First-principles data

| formula | symmetry | system | theory | remark | result |
|---|---|---|---|---|---|
| reaction Si2H6* + Cl* → SiH3SiH2* + HCl* on Si-terminated PtSi(011) (axes b < a < c) precovered with 6.3 Cl per nm² | - | 1.58 nm² cell | harmonic transition-state theory on rev-vdW-DF2 | this method missed its lab check on clean surfaces' barriers; the barrier may be too high, as the path starts above the reactants' lowest state; the surface itself rearranges; the layer rearranges into a higher form than its reference, and a lower one may exist | log10 of the backward rate constant in s⁻¹ (300 °C, per site at unit coverages) 0.5 |
| a-InGaO (In:Ga = 1:5) | - | O atom (neighbours Ga at 1.98 Å (which has 5 O), Ga at 1.99 Å (5 O), In at 2.08 Å (4 O)), defect-free, quenched sample 7, 1 eV broadening, energy scale calibrated to ZnO's measured peak | r²SCAN with half a core hole | such values missed their lab check; a learned potential made the glass | onset of the O K-edge absorption (where the cross-section reaches 0.25 Mb) 530.89 eV; centroid of the O K-edge absorption (over 528 to 548 eV) 538.98 eV; peak energy of the O K-edge absorption (1st of 4 peaks) 534.5 eV; peak energy of the O K-edge absorption (2nd of 4 peaks) 538.4 eV; peak energy of the O K-edge absorption (3rd of 4 peaks) 541.0 eV; peak energy of the O K-edge absorption (4th of 4 peaks) 545.4 eV |
| α-Al2O3 (0001) (hydroxylated, bridging OH: 15.3 nm⁻²) | - | N atom (in a molecule with no bond to the surface; bonded to 2 C) of intact adsorbed 1,2,4-triazole, coverage 0.73 per nm² | r²SCAN+rVV10 | - | shortest bond length N-C 1.33 Å; longest bond length N-C 1.35 Å; height above the adsorbate-free surface's top heavy atom 4.6 Å |
| Fd-3m Ge_(1−x)Cd_x with x = 1.56% (6.8×10²⁰ substitutional Cd atoms per cm³) | - | periodic array of neutral dopants, at the undoped r2SCAN lattice, no spin-orbit coupling, conduction band edge taken at L | LAK on r²SCAN geometries | not checked against measurements | shift on doping of the lowest level into which the valence band edge splits -0.612 eV; spectral weight of the lowest level into which the valence band edge splits 21 %; shift on doping of the second-lowest level into which the valence band edge splits 0.308 eV; spectral weight of the second-lowest level into which the valence band edge splits 77 % |
| 4H-SiC(0001) surface with 1 ML OH (one per outermost Si atom) | - | ordered monolayer of the aminosilane C16H34F3NSi (O-H* + R-SiMe2(NMe2) → O-SiMe2R* + HNMe2, R = 12,12,12-trifluorododecyl), 3.05 molecules per nm², 1 per cell | optB88-vdW on rev-vdW-DF2 geometries | this kind of calculation missed its lab check; on the hexagonally stacked one of this polytype's two terraces; such changes were mostly too negative; the uncoated slab has two close forms, which differ in work function; the reference surface relaxed to a lower form | change in work function on coating (the step in the vacuum level, with no band bending) 1.13 eV |
| adsorbed CH2CHCH2 on the (100) surface of iridium | - | 1.19 nm² cell | rev-vdW-DF2 | at best metastable in rev-vdW-DF2; a forced packing, past saturation | work function (5.9 per nm²) 4.24 eV; mean Bader charge per adsorbate (5.9 per nm²) -0.21 e |
| rock salt MgO | - | osmium at the magnesium position, charge +1, spin 1/2, about D4h symmetry, nucleus: O with 1 Os at 2.07 Å and 5 Mg at 2.13 to 2.16 Å, 2.07 Å from the atom with the most spin, mean of 4 alike | DD-PBE0 on HSE06 geometries | - | isotropic ¹⁷O hyperfine coupling a -3.23 MHz; axial ¹⁷O hyperfine coupling b (A∥ = a + 2b) -8.50 MHz; quadrupole coupling eQVzz/h of ¹⁷O -3.87 MHz; net spin on the atom (in its Voronoi cell) 0.051 electrons |
| gaseous SnH2Et | - | name: ethyldihydridotin | binary-encounter-Bethe (BEB) theory on G0W0 levels//ωB97X-D3(BJ) | not checked against measurements | electron-impact ionization rate coefficient (Maxwellian electrons, kT = 2 eV) 5.8e-16 m³/s; electron-impact ionization rate coefficient (Maxwellian electrons, kT = 3 eV) 3.8e-15 m³/s; electron-impact ionization rate coefficient (Maxwellian electrons, kT = 5 eV) 2.1e-14 m³/s; electron-impact ionization rate coefficient (Maxwellian electrons, kT = 10 eV) 9.5e-14 m³/s |
| reaction Ru(chd)(CO)3* + O* → Ru(CO)3* + cyclo[CH(O)CH2CH2CHCHCH]* on Ru(10-15) | - | chd: 1,3-cyclohexadiene | harmonic transition-state theory on optB88-vdW//rev-vdW-DF2 | the same calculation in rev-vdW-DF2 missed its lab check on barriers; the barrier may be far too high, as the path may not begin at the reactant's lowest pose; only an estimate, as no saddle converged | log10 of the forward rate constant in s⁻¹ (200 °C, per site at unit coverages) -15.4; log10 of the forward rate constant in s⁻¹ (300 °C, per site at unit coverages) -10.1; log10 of the forward rate constant in s⁻¹ (400 °C, per site at unit coverages) -6.4 |
| α-quartz SiO2(0001) with 9.7 geminal silanols per nm² | - | surface O atom (bonded to 2 Si, and to C of the adsorbate; 1.4 Å below the adsorbate-free surface's top heavy atom) beside intact adsorbed CH2, coverage 0.70 per nm² | HSE06 ΔSCF on r²SCAN+rVV10 geometries | its lab check passed, but had no case like this; at best metastable, as a reacted form is lower | core-level O 1s binding energy (from the vacuum level of the adsorbate-free surface, calibrated to one measured line) 540.13 eV; core-level O 1s binding-energy shift (relative to the substrate's own line) 2.15 eV |
| a Ge dangling bond (backed by two Ge and one O) near the interface of GeO2 on Ge(001) | - | 0.9 Å into the Ge from interface 1, total charge 0, reaction: among the atoms of Ge-Cl + H2O, a step that breaks Ge-Cl and O-H and forms Ge-O, Ge-Cl, Ge-O and O-H | HSE06 | one path at one site in one model; may include a change elsewhere in the stack; not checked against measurements | reaction energy (final less initial state) -0.11 eV |
| HfO2 (hafnium oxide) | #29 | aluminum at the hafnium position next to yttrium at the hafnium position, charge -1, spin 1/2, about C1 symmetry, nucleus: Hf with 7 O at 2.02 to 2.29 Å, 2.29 Å from the atom with the most spin | r²SCAN on HSE06 geometries | this charge is never the stable one; the electron may be partly the host's own | net spin on the atom (in its Voronoi cell) -0.007 electrons |
| cerium-doped Ga2O3 in the α (R-3c) phase (Ce on 3.12% of Ga sites, 1.3×10²¹ Ce atoms per cm³) | - | periodic array of neutral dopants, at the undoped r2SCAN lattice, no spin-orbit coupling | TASK on r²SCAN geometries | the same calculation in HSE06 missed its lab check; dopant states pin the Fermi level, so the carrier count is an estimate | optical effective mass (undoped host with as many electrons in rigid bands) 0.326 m_e; unscreened plasma energy (undoped host with as many electrons in rigid bands) 0.812 eV |
| rhombohedral Bi2Te3 | #166 | rhodium at the bismuth position, with the pure elements as reservoirs | r²SCAN+rVV10 with HSE06 band edges | not checked against measurements | formation energy with Fermi level in mid gap 0.46 eV; most stable charge with Fermi level in mid gap 0.00 e |
| TiN(111) with a full layer of O where the next N would be and H on 1/3 of those O | - | band of the antisymmetric Ti-O stretch of OH bonded to three Ti (8 modes per cell), 0.9 nm² cell | r²SCAN+rVV10 | an idealized termination | mean length of the stretching bonds 2.130 Å; Cartesian force constant between the bond's two atoms (along the bond) 3.4 eV/Å² |
| zinc blende InP | #216 | silicon at the phosphorus position, charge 0, spin 1/2, about Cs symmetry, nucleus: P with 4 In at 2.55 to 2.57 Å, 4.16 Å from the atom with the most spin | DD-PBE0 on HSE06 geometries | sensitive to the k-mesh; the isotropic part lacks core polarization | isotropic ³¹P hyperfine coupling a 6.42 MHz; axial ³¹P hyperfine coupling b (A∥ = a + 2b) 10.2 MHz |